Calculated properties

TaRhNi2 (P4/mmm) was studied in r2SCAN, where its formation energy from the elements equals -0.4 eV/atom.